Calculated properties

compound, space group, system, functional, remark, result
the gas-phase dissociative ionization e⁻ + CF3CH2OCF2CHF2 → CHF2CF2OCH2 + CF3⁺ + 2 e⁻, -, "parent molecule: 1,1,2,2-tetrafluoroethyl 2,2,2-trifluoroethyl ether", ωB97M-V//ωB97X-D3(BJ), -, thermochemical threshold energy at 0 K 13.05 eV
gaseous GaCl2(Me-amd)⁺, -, "doublet, cation of: dichloro(N,N'-dimethylacetamidinato)gallium", ωB97X-D3(BJ), -, "Hirshfeld charge on the Ga atom 0.53 e; Hirshfeld charge on each Cl atom -0.15 e; Hirshfeld charge on the N,N'-dimethylacetamidinato ligand 0.78 e; Hirshfeld spin population on the Ga atom 0.01; Hirshfeld spin population on each Cl atom 0.00; Hirshfeld spin population on the N,N'-dimethylacetamidinato ligand 0.98"
H interstitial in amorphous InGaZnO4 (cooling rate 270 K/ps), -, "Fermi level at the conduction band edge, relative to ½H2", HISS, a learned potential made the glass; not checked against measurements, "standard deviation over samples of the formation energy at the most stable site (charge +1) 0.20 eV; standard deviation over samples of the formation energy at the most stable site (charge -1, counting only the hydride at -1) 0.25 eV"
"transfer of the CH3C(O)CHC(CH2)O ligand from adsorbed Ru(CH3C(O)CHC(CH2)O) to the Ru(10-11) surface, giving Ru* and CH3C(O)CHC(CH2)O*", -, -, optB88-vdW//rev-vdW-DF2, the same calculation in rev-vdW-DF2 missed its lab check, activation barrier from the adsorbed reactant 0.74 eV
"amorphous mixed oxide of indium, gallium and zinc in the atomic proportions 2:1:1", -, "O atom (neighbours In at 2.01 Å (which has 5 O), In at 2.12 Å (4 O), In at 2.15 Å (6 O); 3.02 Å from the defect) at an O vacancy (charge 0; the missing O was bonded to 3 In and 1 Ga; nearest metals In at 1.8 Å, Ga at 1.9 Å, In at 2.6 Å, In at 3.4 Å and In at 3.6 Å)", LAK ΔSCF on r2SCAN geometries, not checked against measurements; a learned potential made the glass, core-level O 1s binding-energy shift (relative to its element's mean in the defect-free film) -0.61 eV
zinc-blende boron nitride, -, "B self-interstitial (B(i)), charge-state-specific ground-state geometry", hybrid DFT (HSE06), not checked against measurements, "relaxation volume (charge 0) 12.3 Å³; slope of the formation energy with tensile biaxial strain in the (001) plane (charge 0, minimum over orientations) -578 meV/%; slope of the formation energy with tensile biaxial strain in the (001) plane (charge 0, maximum over orientations) -297 meV/%; slope of the formation energy with tensile strain under uniaxial stress along [110] (charge 0, minimum over orientations) -292 meV/%; slope of the formation energy with tensile strain under uniaxial stress along [110] (charge 0, maximum over orientations) -106 meV/%"
N_1 on monolayer MoS2, -, -, rev-vdW-DF2, "the same calculation in r2SCAN+rVV10 missed its lab check on barriers; the adatom is metastable, as it's lower once it enters or rearranges the surface", hopping diffusion barrier in the easiest direction 0.979 eV
the gas-phase reaction InH2(SMe) → InH + MeSH, -, -, r2SCAN-D4//PBE0-D3(BJ), not checked against measurements, activation enthalpy at 298 K (one step) 164.3 kJ/mol
isolated neutral Ni–Ge diatomic system, -, "collision: head-on, energy: CM frame, electronic state: lowest found", scalar-relativistic PBE0, not checked against measurements, distance of closest approach (at 1000 eV) 0.554 Å; distance of closest approach (at 3000 eV) 0.3891 Å
isolated neutral Al–Ba diatomic system, -, "lowest-energy state found, with respect to the isolated atoms", scalar-relativistic PBE0, not checked against measurements, interaction energy (2 Å apart) 3.933 eV; interaction energy (2.2 Å apart) 1.658 eV; interaction energy (2.4 Å apart) 0.346 eV; interaction energy (2.6 Å apart) -0.504 eV
bare InP (110) substrate, -, "Xe atom (no bond to the surface) of reacted XeF2 (split into Xe (with no bond to the surface), F (on P) and F (on In)), surface coverage 0.68 nm⁻²", HSE06 ΔSCF on r2SCAN+rVV10 geometries, "its lab check passed, but had no case like this; other products may be lower", "core-level Xe 3d5/2 binding energy (from the vacuum level of the adsorbate-free surface, calibrated to one measured line) 675.29 eV"
clean Si(001)-(2×1) under −3.0% biaxial strain, -, "reaction GeH4(g) → GeH3* + H* (dissociative adsorption) at the two atoms of one dimer (bare Si and bare Si), 2.22 nm² surface cell", r2SCAN+rVV10, this method missed its lab check on barriers, activation barrier (from the adsorbed state) 0.39 eV; transition-state energy (relative to the separated reactants) -0.07 eV; reverse barrier 2.28 eV
Co23B6, Fm-3m, -, optB88-vdW//rev-vdW-DF2, not checked against measurements; a lower electronic state may exist, formation energy -0.13 eV/atom
gas-phase reaction C6H5NH2 + Si(O)(OSiH3)2 → Si(OH)(OSiH3)2(NHC6H5), -, "second reactant: a molecular model of a silanone, which is an Si=O; surface modeled: silica", ωB97M-V//ωB97X-D3(BJ), -, Eckart tunneling factor at the highest transition state (100 °C) 1; Eckart tunneling factor at the highest transition state (200 °C) 1; Eckart tunneling factor at the highest transition state (300 °C) 1; Eckart tunneling factor at the highest transition state (400 °C) 1
α-alumina, #167, "La replacing Al adjacent to an O vacancy (LaAl–VO), charge 0, atom: O with 4 Al at 1.88 to 2.10 Å and 1 La at 2.78 Å, 2.6 Å from the defect", HSE06 ΔSCF on r2SCAN geometries, such values missed their lab check, core-level O 1s binding-energy shift (relative to the perfect crystal) -0.01 eV
SiO2-covered Si(001) (model #2), -, "O dangling bond (backed by one Si) (charge -1; 2.6 Å into the amorphous SiO2 from the interface; nearest its centre are O at 0.0 Å, Si at 1.6 Å and Si at 1.8 Å) in a stack", PBEsol on HSE06 geometries, atoms' shifts narrowly missed their lab check; one small model of the interface, "initial-state O 1s binding-energy shift caused by the defect (one atom 3.7 Å from the defect's centre, the 2nd highest in value of 3 sorts there) -0.52 eV; initial-state O 1s binding-energy shift caused by the defect (one atom 3.7 Å from the defect's centre, the highest in value of 3 sorts there) -0.36 eV; initial-state Si 2p binding-energy shift caused by the defect (one atom 3.7 Å from the defect's centre) -0.53 eV; initial-state Si 2p binding-energy shift caused by the defect (one atom 4.0 Å from the defect's centre, the lower in value of 2 sorts there) -0.74 eV; initial-state Si 2p binding-energy shift caused by the defect (one atom 4.0 Å from the defect's centre, the higher in value of 2 sorts there) -0.52 eV"
S in place of one Mo atom 2.1 Å below the Mo(110) surface, -, -, rev-vdW-DF2, -, height of S above the clean surface's top atoms -1.99 Å; displacement of S from the lattice site 0.35 Å; distance from S to the nearest Mo 2.38 Å; Bader charge of S -0.91 e; largest displacement of a host atom 0.23 Å
missing O atom at the (100) 180° domain wall of ferroelectric orthorhombic HfO2 (space group Pca2₁), -, "with the tetragonal pattern reversed and the polar layers in register, charge +1, defect at (0.25, 0.75, 0.25) of the non-polar parent's cell, 3-fold O site, one defect per 51 Å² of wall", PBEsol on r2SCAN+rVV10 geometries, "not checked against measurements; the wall slides freely from some places; uncorrected for its images' field, which can attract the wall", binding energy to the wall (positive if they attract) 0.557 eV
the reaction SiH2N(C(CH3)(NCH3))(CH3)* → Me-amd* + SiH2* on Ru/Si-terminated CsCl-type RuSi(110), -, "Me-amd: N,N'-dimethylacetamidinate", rev-vdW-DF2, -, N-Si distance in the transition state (breaking bond) 2.67 Å; magnitude of the transition state's imaginary frequency (rigid slab) 98 cm-1; net Bader charge on the adsorbate in the transition state -0.30 e; zero-point correction to the forward barrier -0.05 eV
MgNi2P, Pnma, "r2SCAN structure, axes c < b < a", LAK, -, mean Fermi velocity 3.20 ×10⁵ m/s
HfO2 (polar orthorhombic Pca2₁) doped with Al on 6.25% of the cation sublattice and charge-balanced by vacancies on 1.56% of O sites, -, "(111) layer biaxially strained by -2%, one Hf30Al2O63 quasirandom cell, no configurational averaging", r2SCAN+rVV10, the polar phase is strongly distorted, volume per cation site 32.57 Å³; mean polar displacement of the anions from their fluorite sites 0.182 Å; mean in-plane stress (positive if tensile) -4.7 GPa
gaseous SiCl3CH3, -, -, ωB97X-D3(BJ), -, dipole moment 2.03 D
gallium nitride, #186, "ordered alloy with Al substituting for 1 of 4 Ga atoms, wurtzite-type, uncharged Ga3AlN4 cell with P3m1 symmetry, Al ordered into full (0001) monolayers, shear plane (10-10), shear direction [-12-10], stress-free in all other components", DFT (r2SCAN), -, volume change (at 1.4% shear strain) 0.0 %; volume change (at 3.5% shear strain) 0.0 %; volume change (at 7% shear strain) -0.1 %; volume change (at 10.5% shear strain) -0.3 %; volume change (at 14% shear strain) -0.5 %; volume change (at 17.5% shear strain) -0.9 %
aqueous acid attack by H3O⁺ on cluster-modeled GaSb (GaCl2(H2O)-SbH2) with hydrolytic Ga-Sb bond rupture, -, "1 M etchant, +3 explicit H2O, hydrolytic cleavage", PBE0-D3(BJ)/SMD//B3LYP-D4, this method missed its lab check; includes the metal's uptake of water; the metal may hold too few waters, "Gibbs energy of the reactant complex relative to the separated reactants (25 °C) 18.0 kJ/mol; Gibbs energy of the first transition state relative to the separated reactants (2 H transfers, 25 °C) 78.0 kJ/mol; Gibbs energy of the intermediate relative to the separated reactants (with the bond whole and no new group other than water on the metal, 25 °C) 53.9 kJ/mol; Gibbs energy of the second transition state relative to the separated reactants (Ga-Sb breaks, 25 °C) 77.7 kJ/mol; Gibbs energy of the product complex relative to the separated reactants (25 °C) 33.2 kJ/mol"